hydroxylated hexagonal La2O3(0001) surface with 10.0 OH/nm², gain peak (mostly the O-H stretch of weakly hydrogen-bonded OH bonded to three La; the 3rd highest in wavenumber of 3 such) in the infrared difference spectrum (after less before, reacting groups only, field normal to the surface, 20 cm-1 line width) of the step O-H* + HfCl4 → O-HfCl3* + HCl, 1.2 nm² cell; r2SCAN+rVV10 (remark: not checked against measurements; one of several forms of this termination; the product may have lower forms); gain in integrated IR intensity per cell, taken as that of one line of matching height 21 km/mol
reaction Rh(C2H4)2Cp(g) + 5 NH3(g) → Rh(s) + 2 C2H4(g) + 5 HCN(g) + 15/2 H2(g); ωB97M-V with measured sublimation enthalpies (remark: this method missed its lab check); enthalpy of reaction at 298 K 8.24 eV
reaction Ru(C6H6)(chd)* → Ru(chd)* + C6H6* on Al-terminated RuAl(100) precovered with 1.2 chd per nm², 1.61 nm² cell, chd: 1,3-cyclohexadiene; harmonic transition-state theory on r2SCAN+rVV10//rev-vdW-DF2 (remark: the same calculation in rev-vdW-DF2 missed its lab check on clean surfaces' barriers; DFT didn't follow the whole path; may be too fast, as any rise to the separated fragments isn't counted); log10(kf/s⁻¹) at 200 °C -4.2; log10(kf/s⁻¹) at 300 °C -1.4; log10(kf/s⁻¹) at 400 °C 0.5; log10 γ (reaction probability per gas-phase collision with the surface, no blocking by the layer, 300 °C) -11.7
the aqueous cleavage of the Mo-O bond of MoO2(OH)-OMoO2OH (a cluster model of MoO3) by acid hydrolysis with H3O⁺, 2 further explicit waters, etchant at 1 mol/L, hydrolysis; r2SCAN-D4/SMD//B3LYP-D4 (remark: this method missed its lab check; includes the metal's uptake of water; the metal may hold too few waters; forms with a further bridge, which can be much lower, were left out); free energy of the pre-reaction complex with respect to the isolated reactants at 25 °C 20.7 kJ mol⁻¹; Gibbs energy of the transition state relative to the separated reactants (Mo-O breaking and H transfer, 25 °C) 44.5 kJ mol⁻¹; Gibbs free energy change from the separated reactants to the product complex at 25 °C 43.1 kJ mol⁻¹
gas-phase formation of MoO(C2H5)Cl2 and Zn(C2H5)Cl from MoOCl3 and Zn(C2H5)2 via ligand exchange; ωB97X-D3(BJ); bond length r(Mo–Cl) (reactant 1, reacting bond) 2.24 angstrom; first-reactant Mayer bond order for the Mo–Cl bond that undergoes reaction 1.09; atomic charge of Mo in the first reactant from Hirshfeld population analysis 0.76 e; reacting Zn-C bond distance in reactant 2 1.96 angstrom; Mayer's bond order for the reacting zinc-carbon bond in the second-listed reactant 0.97; Zn Hirshfeld charge (reactant 2) 0.48 e
HfO2 (space group Pca2_1), yttrium dopant on a hafnium site (YHf), charge +1, spin 1, about C1 symmetry, nucleus: O with 3 Hf at 2.13 to 2.27 Å and 1 O at 2.33 Å, with the most spin; DFT-HSE06 (remark: a lower, rearranged state exists; the defect's images may have set the spin's place; the electron may be partly the host's own); principal component of A(¹⁷O) with the smallest absolute value 16.9 MHz; principal component of A(¹⁷O) with the second-largest magnitude 19.1 MHz; largest-magnitude principal value of the ¹⁷O hyperfine tensor -118 MHz; core correction A1c to the ¹⁷O Fermi-contact hyperfine coupling 39.6 MHz
tetragonal (P42/nmc) HfO2 with Be on 3.12% of the cation sites and compensating vacancies on 1.56% of the O sites, clamped to the polar phase's (111) plane at -2% biaxial strain, in its own lowest orientation, one quasi-random Hf31BeO63 cell; DFT-r2SCAN (remark: not checked against measurements; the tetragonal cell is distorted, and is tetragonal only on average); shortest pseudocubic lattice parameter 5.075 angstrom; intermediate pseudocubic lattice parameter 5.076 angstrom; longest pseudocubic lattice parameter 5.137 angstrom
Ti–O bond cleavage in Ti(OH)F2-OTi(OH)3 (a cluster model of TiO2) by HF in aqueous solution, 3 further explicit waters, etchant at 1 mol/L, a path on which the metal first binds the new group; LC-ωPBE-D3(BJ)/SMD//B3LYP-D4 (remark: this method missed its lab check; the change with temperature is unreliable; rough, as its top isn't a saddle; the metal has fewer neighbors than in many solids, so may react far more easily than its film; the metal may hold too few waters; ωB97M-V's barriers on metals are below measured ones; forms with a further bridge, which can be much lower, were left out); log₁₀(k_TST/s⁻¹) per bond (80 °C, [etchant] = 1 M) 5.4
amorphous 4:1:1 indium-gallium-zinc oxide, In atom (bonded to 6 O; 2.46 Å from the defect) at interstitial H (charge -1; as a hydroxyl; nearest metals In at 2.5 Å, In at 2.5 Å, Zn at 2.5 Å, In at 2.8 Å and In at 3.0 Å); LAK on r2SCAN geometries (remark: such values missed their lab check, which had only other elements; a learned potential made the glass; metals trap two of the electrons, and in HSE06 such forms are almost never as stable as charge +1; includes a lasting rearrangement of the glass; the sign means little, as η is near 1); C_Q(¹¹⁵In) -175 MHz
amorphous 2:3:1 indium-gallium-zinc oxide, O atom (bonded to 2 Ga and 2 Zn; to 2 Ga and 1 Zn without the defect; 2.54 Å from the defect) at interstitial H (charge -1; as H on metal; nearest metals Ga at 1.5 Å, Ga at 2.5 Å, Ga at 2.7 Å, In at 2.9 Å and In at 3.2 Å); DFT-r2SCAN (remark: not checked against measurements; a learned potential made the glass; usually not the lowest form at this charge; without the cell's charged background, about 0.2 eV higher per unit of positive charge; with the core hole its sign may differ); O 1s XPS binding energy shift (initial-state approximation) referenced to the mean of all O sites in the defect-free film -0.41 eV; change in the atom's initial-state O 1s binding energy on introducing the defect -0.31 eV
SiO2 on (001) silicon (model 3), added O atom (bonded to 2 Si at 1.64 to 1.65 Å with an angle of 135°; 1.7 Å into the Si from the interface) at a regular Si-Si bond with added O (charge 0; 1.5 Å into the Si from the interface) in a stack; HSE06 ΔSCF (remark: atoms' shifts narrowly missed their lab check; one small model of the interface; includes this model's interface dipole); ΔEB(O 1s) referenced to the average line position inside the a-SiO2 layer without the defect -1.19 eV
α-cristobalite SiO2 (101) with silanol number αOH = 4.9 nm⁻² (single silanols), F atom (in a molecule with no bond to the surface; bonded to Br) of intact adsorbed BrF3, coverage 0.61 per nm²; r2SCAN ΔSCF on r2SCAN+rVV10 geometries (remark: its lab check passed, but had no case like this; less sure, as electrons probably drifted into a level that the hole pulls down); BE(F 1s) relative to E_vac of the surface prior to adsorption (single-line experimental calibration) 692.17 eV
SiCl3–Cl bond-breaking step SiCl4* → SiCl3* + Cl* on Si-terminated NiSi2(111) with 5.2 CH2CHCH2 nm⁻² preadsorbed, 1.15 nm² cell; harmonic transition-state theory on r2SCAN+rVV10//rev-vdW-DF2 (remark: the same calculation in rev-vdW-DF2 missed its lab check on clean surfaces' barriers; the layer has a lower arrangement that the search missed; the surface itself rearranges; the search may have missed a lower arrangement of the layer; the barrier may be too low, as DFT didn't follow the whole path; may be too fast, as any rise to the separated fragments isn't counted); log10 γ (reaction probability per gas-phase collision with the surface, no blocking by the layer, 300 °C) -19.9
amorphous In-Ga oxide (In:Ga = 2:1), O atom (bonded to 2 In and 2 Ga; 3.38 Å from the defect) at an O vacancy holding one H (charge -1; as H on metal; the missing O was bonded to 4 In; nearest metals In at 2.0 Å, In at 2.2 Å, In at 2.4 Å, In at 2.6 Å and Ga at 3.4 Å); LAK on r2SCAN geometries (remark: such values missed their lab check; a learned potential made the glass; it may ionize in a larger cell; metals trap two of the electrons, and in HSE06 such forms are almost never as stable as charge +1; includes a lasting rearrangement of the glass; the sign means little, as η is near 1); ¹⁷O NMR quadrupolar coupling parameter C_Q -2.82 MHz
InP (space group F-43m), Al on In's site at the In core of the 90° Shockley partial, Burgers vector 1/6⟨112⟩, line along ⟨110⟩, glide plane (111), core structure: glide set, with the double-period reconstruction, one defect per 16.7 Å of line; HSE06 on r2SCAN geometries (remark: the same calculation in r2SCAN missed its lab check in Si); segregation energy to the dislocation for charge state 0, sign chosen so that positive means attraction 0.17 eV
Zn4SeS3 (space group P-43m), copper dopant on a zinc site (CuZn), an ordered alloy; DFT-HSE06 (remark: this method missed its lab check on levels); 0–0 transition energy for electron capture starting from charge state 0 2.07 eV; lattice reorganization energy λ (e⁻ capture, initial q = 0) 0.25 eV; average vibrational quantum for electron capture by a centre of charge 0 29 meV; lower-bound Huang-Rhys factor for capture of an electron by the defect with charge 0 8.5; classical electron capture barrier ΔEb (initial charge 0) 3.36 eV; photoluminescence peak energy for radiative recombination of a conduction-band electron with the defect in charge state 0 1.82 eV